When VCo2Ge (I4/mmm) is calculated with r2SCAN, the atomic volume is 11.7 A^3/atom.